Relaxed structures from a DFT study of Al on Si's site at the C core of the 90° Shockley partial in SiC (F-43m)

They can include metastable forms and reference structures, such as a clean host or a free molecule. Learned potentials proposed many of the starting structures, and made any amorphous part.

The defect in the dipole's cell (AlC288Si287, charge +1, net moment 2 μB), relaxed in r2SCAN:
576
Lattice="15.0888 -15.1411 0.0158 16.9147 15.1411 -0.0209 0 0 12.3218" pbc="T T T"
C 8.445 -7.874 0.012
C 15.643 -5.363 0.004
C 20.924 -5.387 0.007
Si 22.696 -4.794 0.023
Si 6.6 -4.698 0.009
Si 17.43 -4.735 0.003
C 22.745 -2.913 0.023
C 27.834 -2.904 0.013
C 6.525 -2.803 0.004
C 12.19 -2.821 0.001
C 17.533 -2.847 0
Si 2.875 -2.198 0.008
Si 14.031 -2.198 0.002
C 2.623 -0.309 0.025
C 14.286 -0.313 0.004
Si 0.811 0.325 -0.001
Si 6.046 0.368 0.02
C 16.278 2.212 -0.002
C 27.274 2.176 -0.004
Si 18.085 2.841 -0.005
Si 12.826 2.902 -0.001
C 18.156 4.732 0
C 23.554 4.693 0.018
C 12.866 4.765 0.006
Si 25.356 5.34 -0.001
Si 14.631 5.38 0.003
Si 19.954 5.351 0.004
C 9.339 7.243 -0.001
C 14.636 7.257 0.006
C 19.968 7.252 0.001
Si 11.102 7.857 0.022
Si 16.402 7.888 0
Si 21.757 7.886 0.004
C 16.363 9.776 -0.004
C 21.731 9.79 -0.006
Si 12.821 10.36 0.009
Si 18.128 10.408 -0.008
C 18.031 12.3 -0.017
Si 14.465 12.913 -0.015
Si 10.923 0.504 0.123
Si 23.566 2.763 0.064
C 11.076 9.721 0.053
Si 24.504 -2.331 0.173
C 25.145 -0.521 0.501
Si 8.8 0.512 1.179
C 26.547 -0.493 1.285
C 13.056 -12.931 1.541
Si 14.817 -12.292 1.546
C 14.74 -10.404 1.546
C 20.032 -10.368 1.53
Si 11.139 -9.789 1.547
Si 16.506 -9.77 1.545
C 11.136 -7.875 1.544
C 16.49 -7.886 1.544
C 21.775 -7.884 1.539
Si 18.259 -7.253 1.544
Si 12.933 -7.249 1.546
C 18.286 -5.376 1.544
C 7.55 -5.296 1.545
C 12.966 -5.348 1.546
Si 20.059 -4.763 1.547
Si 9.366 -4.663 1.508
Si 14.772 -4.729 1.545
C 20.135 -2.888 1.54
C 14.875 -2.836 1.547
C 9.406 -2.731 1.452
Si 11.331 -2.156 1.526
Si 16.694 -2.205 1.539
C 22.138 -0.445 1.486
C 16.932 -0.319 1.526
Si 18.764 0.307 1.498
Si 30.174 0.318 1.507
C 3.262 2.229 1.531
C 13.645 2.223 1.54
C 18.966 2.196 1.528
C 8.448 2.319 1.468
Si 20.808 2.795 1.531
Si 26.277 2.765 1.541
Si 4.981 2.908 1.514
Si 15.428 2.852 1.54
Si 10.202 2.951 1.527
C 15.496 4.738 1.542
C 20.852 4.704 1.541
C 26.263 4.694 1.533
C 10.22 4.796 1.539
Si 6.696 5.404 1.509
Si 11.99 5.384 1.545
Si 17.278 5.368 1.54
C 17.291 7.259 1.54
C 22.669 7.254 1.546
Si 13.748 7.875 1.547
Si 19.073 7.888 1.539
C 13.712 9.753 1.549
C 19.041 9.787 1.534
Si 15.462 10.396 1.536
Si 20.82 10.428 1.533
C 15.369 12.284 1.523
Si 17.109 12.93 1.521
C 16.89 14.823 1.514
Si 23.545 -7.293 1.553
Si 7.545 -7.23 1.556
C 23.537 -5.448 1.563
Si 25.281 -4.832 1.632
C 3.825 -2.814 1.553
Si 21.906 -2.291 1.558
Si 26.943 -2.337 1.567
Si 5.608 -2.151 1.565
C 5.336 -0.261 1.609
C 11.736 -0.296 1.587
Si 3.475 0.346 1.56
Si 13.496 0.336 1.556
C 24.445 2.183 1.629
Si 22.659 5.328 1.561
C 11.988 7.245 1.557
C 25.238 -2.982 1.729
Al 23.952 0.249 1.953
C 9.088 -0.277 2.911
Si 8.594 -2.112 3.026
C 29.277 -0.334 3.005
Si 21.354 0.243 3.02
Si 27.414 0.277 2.975
Si 7.58 2.953 3.017
C 7.58 4.801 3.044
C 15.717 -12.925 3.085
Si 17.464 -12.283 3.089
C 12.054 -10.418 3.085
C 17.396 -10.402 3.085
Si 13.836 -9.779 3.085
Si 19.148 -9.76 3.081
C 8.444 -7.878 3.093
C 13.824 -7.885 3.084
C 19.13 -7.891 3.083
Si 15.607 -7.256 3.084
Si 20.893 -7.276 3.082
Si 10.238 -7.228 3.082
C 15.643 -5.366 3.084
C 20.898 -5.423 3.088
C 10.256 -5.299 3.07
Si 22.663 -4.85 3.099
Si 12.08 -4.704 3.085
Si 17.429 -4.738 3.083
Si 6.651 -4.643 3.091
C 22.658 -3.029 3.101
C 17.528 -2.851 3.081
C 27.843 -2.9 3.103
C 12.16 -2.803 3.094
C 6.646 -2.67 3.089
Si 2.867 -2.201 3.086
Si 14.022 -2.192 3.089
Si 19.32 -2.23 3.078
C 2.628 -0.308 3.085
C 14.287 -0.308 3.107
C 19.543 -0.343 3.056
Si 0.822 0.326 3.067
Si 16.104 0.325 3.082
Si 10.865 0.355 3.096
C 21.68 2.141 3.087
C 11.015 2.24 3.062
C 16.285 2.212 3.077
C 27.248 2.168 3.054
C 5.826 2.347 3.066
Si 18.092 2.839 3.071
Si 29.038 2.825 3.055
Si 12.793 2.86 3.076
C 12.847 4.737 3.084
C 18.161 4.733 3.077
C 23.552 4.689 3.124
Si 25.358 5.335 3.081
Si 9.344 5.402 3.075
Si 14.621 5.365 3.082
Si 19.961 5.353 3.079
C 14.629 7.247 3.085
C 9.338 7.252 3.084
C 19.978 7.262 3.078
Si 11.107 7.849 3.102
Si 16.397 7.883 3.08
Si 21.772 7.902 3.082
C 11.088 9.7 3.129
C 16.359 9.771 3.075
C 21.762 9.829 3.073
Si 12.824 10.358 3.095
Si 18.124 10.405 3.072
C 18.026 12.296 3.062
Si 14.462 12.916 3.054
Si 6.001 0.503 3.198
Si 23.56 2.759 3.169
Si 24.329 -2.342 3.307
C 23.801 -0.557 3.864
Si 8.118 0.518 4.267
C 22.268 -0.517 4.443
C 26.721 -0.385 4.539
C 13.041 -12.937 4.617
Si 14.81 -12.298 4.624
C 14.736 -10.409 4.626
C 20.031 -10.365 4.629
Si 11.151 -9.779 4.626
Si 16.503 -9.773 4.626
C 11.141 -7.871 4.621
C 16.487 -7.888 4.625
C 21.778 -7.883 4.623
Si 18.257 -7.257 4.623
Si 23.547 -7.285 4.64
Si 7.543 -7.233 4.634
Si 12.935 -7.248 4.623
C 12.969 -5.35 4.621
C 18.282 -5.38 4.625
C 23.544 -5.434 4.648
C 7.549 -5.3 4.631
Si 20.055 -4.773 4.626
Si 9.363 -4.667 4.623
Si 14.773 -4.73 4.623
C 20.12 -2.903 4.626
C 3.81 -2.83 4.621
C 14.88 -2.84 4.624
C 9.4 -2.734 4.622
Si 21.887 -2.338 4.625
Si 26.955 -2.278 4.635
Si 5.579 -2.154 4.626
Si 16.694 -2.206 4.621
C 16.931 -0.32 4.62
Si 3.421 0.341 4.639
Si 13.441 0.344 4.645
Si 18.741 0.311 4.602
Si 30.154 0.312 4.568
C 3.257 2.23 4.618
C 13.635 2.223 4.62
C 18.954 2.201 4.613
C 8.438 2.321 4.553
Si 15.427 2.849 4.616
Si 20.788 2.809 4.614
Si 26.338 2.808 4.633
Si 4.979 2.912 4.62
Si 10.196 2.909 4.598
C 15.494 4.736 4.621
C 20.844 4.714 4.622
C 26.283 4.713 4.616
C 10.216 4.769 4.61
Si 22.65 5.34 4.644
Si 6.699 5.402 4.596
Si 11.985 5.374 4.626
Si 17.278 5.364 4.617
C 11.987 7.237 4.639
C 17.29 7.255 4.619
C 22.665 7.26 4.627
Si 13.748 7.869 4.627
Si 19.071 7.884 4.617
C 13.715 9.744 4.628
C 19.037 9.78 4.611
Si 15.462 10.396 4.614
Si 20.815 10.419 4.611
C 15.368 12.287 4.599
Si 17.109 12.931 4.599
C 16.891 14.824 4.579
Si 25.301 -4.833 4.689
C 25.283 -2.99 4.748
Si 11.294 -2.158 4.65
C 5.183 -0.285 4.677
C 11.573 -0.27 4.692
C 24.564 2.145 4.741
Si 24.976 0.255 4.985
C 7.825 -0.286 5.98
Si 8.321 -2.146 6.099
C 19.62 -0.342 6.108
C 29.362 -0.339 6.12
Si 21.496 0.249 6.056
Si 27.566 0.263 6.076
C 21.69 2.151 6.137
C 5.874 2.257 6.145
Si 29.045 2.832 6.15
Si 7.586 2.939 6.105
C 7.579 4.79 6.13
Si 9.345 5.389 6.149
C 18.032 12.299 6.143
Si 14.471 12.908 6.142
C 15.712 -12.926 6.166
Si 17.459 -12.282 6.169
C 12.056 -10.413 6.167
C 17.396 -10.397 6.166
Si 13.837 -9.777 6.168
Si 19.148 -9.742 6.162
C 8.443 -7.88 6.174
C 13.823 -7.882 6.166
C 19.137 -7.871 6.164
Si 15.607 -7.254 6.166
Si 20.906 -7.254 6.163
Si 10.24 -7.241 6.162
C 15.642 -5.364 6.166
C 20.927 -5.384 6.168
C 10.27 -5.327 6.15
Si 22.701 -4.788 6.186
Si 6.6 -4.699 6.17
Si 12.089 -4.716 6.162
Si 17.429 -4.735 6.165
C 22.754 -2.905 6.189
C 27.846 -2.916 6.17
C 6.525 -2.804 6.165
C 12.189 -2.822 6.162
C 17.53 -2.847 6.163
Si 2.876 -2.199 6.168
Si 14.03 -2.199 6.164
Si 19.329 -2.224 6.156
C 2.624 -0.309 6.185
C 14.286 -0.314 6.165
Si 0.812 0.324 6.158
Si 16.092 0.324 6.153
Si 6.046 0.368 6.182
C 16.278 2.211 6.158
C 27.272 2.157 6.159
C 11.066 2.344 6.154
Si 18.085 2.841 6.153
Si 23.543 2.756 6.22
Si 12.826 2.902 6.16
C 18.155 4.732 6.16
C 23.549 4.683 6.185
C 12.866 4.765 6.166
Si 25.351 5.331 6.16
Si 14.631 5.379 6.163
Si 19.954 5.35 6.162
C 9.341 7.24 6.16
C 14.636 7.256 6.167
C 19.968 7.251 6.16
Si 11.105 7.851 6.183
Si 16.401 7.888 6.16
Si 21.756 7.886 6.164
C 11.083 9.71 6.213
C 16.363 9.776 6.156
C 21.73 9.79 6.155
Si 12.827 10.355 6.168
Si 18.128 10.408 6.152
Si 24.524 -2.317 6.33
Si 10.924 0.504 6.283
C 25.077 -0.495 6.788
Si 8.799 0.512 7.342
C 26.602 -0.492 7.48
C 9.406 -2.732 7.613
C 8.448 2.319 7.629
C 13.057 -12.933 7.701
Si 14.816 -12.293 7.707
C 14.74 -10.405 7.706
C 20.032 -10.367 7.691
Si 11.132 -9.802 7.708
Si 16.506 -9.769 7.706
C 11.13 -7.885 7.705
C 16.492 -7.884 7.705
C 21.777 -7.883 7.7
Si 12.929 -7.253 7.707
Si 18.262 -7.25 7.704
Si 23.547 -7.293 7.712
Si 7.544 -7.233 7.716
C 12.964 -5.351 7.707
C 18.291 -5.37 7.705
C 23.543 -5.447 7.722
C 7.549 -5.297 7.706
Si 20.066 -4.754 7.707
Si 9.365 -4.665 7.669
Si 14.77 -4.73 7.707
C 20.147 -2.871 7.702
C 3.824 -2.814 7.714
C 14.874 -2.836 7.709
Si 21.923 -2.275 7.716
Si 26.966 -2.329 7.718
Si 5.608 -2.15 7.727
Si 11.33 -2.157 7.687
Si 16.692 -2.205 7.702
C 22.169 -0.385 7.654
C 11.735 -0.296 7.748
C 16.929 -0.318 7.689
Si 3.474 0.346 7.721
Si 13.496 0.336 7.717
Si 18.756 0.31 7.662
Si 30.178 0.315 7.665
C 3.262 2.229 7.692
C 13.645 2.223 7.701
C 18.96 2.198 7.689
Si 26.269 2.729 7.705
Si 20.797 2.802 7.693
Si 4.981 2.908 7.675
Si 15.429 2.853 7.701
Si 10.202 2.95 7.689
C 15.495 4.738 7.703
C 20.848 4.708 7.702
C 26.245 4.669 7.694
C 10.22 4.795 7.7
Si 22.654 5.329 7.723
Si 6.697 5.404 7.67
Si 11.991 5.383 7.707
Si 17.278 5.368 7.701
C 11.989 7.243 7.72
C 17.291 7.259 7.701
C 22.667 7.254 7.707
Si 13.749 7.874 7.709
Si 19.072 7.888 7.699
C 13.714 9.75 7.711
C 19.04 9.787 7.695
Si 15.463 10.396 7.697
Si 20.819 10.428 7.694
C 15.372 12.282 7.683
Si 17.11 12.929 7.682
C 16.895 14.822 7.673
Si 25.291 -4.836 7.787
C 5.335 -0.26 7.771
C 24.384 2.11 7.812
C 25.264 -2.993 7.877
Si 23.916 0.234 8.03
C 9.089 -0.277 9.071
Si 27.417 0.271 9.105
C 15.717 -12.925 9.246
C 12.054 -10.418 9.245
C 17.397 -10.401 9.246
Si 13.836 -9.779 9.245
Si 19.149 -9.758 9.241
C 13.824 -7.885 9.245
C 19.132 -7.888 9.243
Si 15.608 -7.255 9.245
Si 20.895 -7.273 9.242
Si 10.236 -7.231 9.242
C 15.644 -5.365 9.245
C 20.903 -5.418 9.247
C 10.255 -5.3 9.231
Si 12.079 -4.705 9.246
Si 17.431 -4.735 9.244
C 17.532 -2.848 9.242
Si 2.866 -2.2 9.248
Si 19.324 -2.225 9.239
Si 8.594 -2.112 9.187
C 2.627 -0.307 9.247
C 19.544 -0.337 9.218
C 29.289 -0.334 9.165
Si 0.821 0.325 9.229
Si 16.101 0.325 9.245
Si 21.342 0.266 9.184
C 11.015 2.24 9.223
C 16.284 2.212 9.239
C 27.251 2.169 9.215
C 5.826 2.348 9.227
Si 18.091 2.84 9.235
Si 29.037 2.825 9.214
Si 12.793 2.86 9.238
Si 7.58 2.953 9.178
C 12.847 4.737 9.246
C 18.16 4.735 9.239
C 7.581 4.801 9.205
Si 25.353 5.331 9.241
Si 9.344 5.402 9.236
Si 14.621 5.366 9.244
Si 19.959 5.355 9.243
C 14.629 7.247 9.248
C 9.339 7.252 9.245
C 19.978 7.263 9.239
Si 16.397 7.883 9.242
Si 21.771 7.904 9.243
C 16.359 9.772 9.238
C 21.762 9.83 9.234
Si 18.124 10.405 9.234
C 18.025 12.296 9.224
Si 14.466 12.918 9.215
Si 17.464 -12.283 9.25
C 8.442 -7.881 9.253
Si 22.669 -4.847 9.254
Si 6.651 -4.642 9.252
C 22.675 -3.022 9.251
C 27.85 -2.902 9.265
C 12.159 -2.803 9.255
C 6.646 -2.67 9.25
Si 14.021 -2.193 9.25
C 14.285 -0.307 9.269
Si 10.865 0.355 9.257
C 21.661 2.155 9.256
Si 23.534 2.763 9.338
C 23.547 4.686 9.283
Si 11.108 7.849 9.265
C 11.091 9.701 9.292
Si 12.827 10.36 9.256
Si 24.354 -2.347 9.425
Si 6.002 0.503 9.36
C 23.843 -0.514 9.886
Si 8.116 0.517 10.426
C 22.307 -0.507 10.568
C 26.751 -0.37 10.684
Si 30.152 0.314 10.727
C 8.438 2.321 10.714
C 16.889 14.825 10.744
C 13.042 -12.934 10.778
Si 14.811 -12.297 10.784
C 14.737 -10.407 10.786
C 20.031 -10.365 10.79
Si 11.153 -9.775 10.786
Si 16.504 -9.772 10.786
C 11.142 -7.868 10.781
C 16.489 -7.887 10.786
C 21.778 -7.881 10.783
Si 18.259 -7.255 10.783
Si 23.547 -7.283 10.799
Si 7.543 -7.232 10.794
Si 12.936 -7.246 10.784
C 18.286 -5.377 10.785
C 23.544 -5.431 10.807
C 7.549 -5.299 10.791
C 12.97 -5.349 10.782
Si 20.059 -4.768 10.785
Si 25.298 -4.825 10.846
Si 9.363 -4.666 10.783
Si 14.774 -4.729 10.784
C 20.132 -2.896 10.782
C 3.809 -2.83 10.782
C 14.88 -2.839 10.784
C 9.4 -2.733 10.782
Si 21.904 -2.333 10.773
Si 26.957 -2.266 10.788
Si 5.579 -2.153 10.787
Si 11.293 -2.157 10.811
Si 16.695 -2.205 10.782
C 5.18 -0.284 10.838
C 16.931 -0.319 10.78
Si 3.42 0.341 10.801
Si 13.44 0.344 10.807
Si 18.741 0.314 10.765
C 3.257 2.23 10.779
C 13.635 2.223 10.782
C 18.952 2.203 10.778
Si 15.426 2.849 10.779
Si 20.784 2.813 10.786
Si 26.346 2.819 10.785
Si 4.979 2.913 10.781
Si 10.196 2.909 10.759
C 15.494 4.736 10.783
C 20.843 4.717 10.787
C 26.284 4.72 10.776
C 10.216 4.769 10.771
Si 22.65 5.343 10.805
Si 6.699 5.403 10.756
Si 11.985 5.375 10.788
Si 17.278 5.365 10.78
C 11.986 7.239 10.802
C 17.29 7.256 10.781
C 22.664 7.263 10.787
Si 13.747 7.871 10.79
Si 19.071 7.884 10.78
C 13.713 9.747 10.792
C 19.037 9.78 10.773
Si 15.461 10.398 10.778
Si 20.815 10.419 10.773
C 15.366 12.29 10.765
Si 17.108 12.932 10.762
C 25.275 -2.971 10.9
C 11.572 -0.27 10.853
C 24.566 2.153 10.885
Si 25.003 0.281 11.068
C 7.825 -0.285 12.14
Si 21.524 0.243 12.221
Si 27.564 0.293 12.222
C 15.712 -12.925 12.327
Si 17.459 -12.282 12.33
C 12.059 -10.406 12.327
C 17.396 -10.397 12.327
Si 13.84 -9.773 12.328
Si 19.147 -9.742 12.323
C 13.825 -7.879 12.326
C 19.137 -7.872 12.324
Si 15.608 -7.253 12.326
Si 20.905 -7.256 12.323
Si 10.243 -7.236 12.323
C 10.271 -5.323 12.311
Si 12.09 -4.714 12.322
Si 19.333 -2.225 12.315
Si 8.321 -2.146 12.259
C 19.627 -0.342 12.261
C 29.353 -0.334 12.288
Si 16.092 0.324 12.314
C 21.706 2.148 12.302
C 5.874 2.257 12.305
C 11.066 2.345 12.315
Si 29.05 2.84 12.308
Si 7.586 2.94 12.266
C 7.579 4.79 12.29
Si 9.345 5.391 12.31
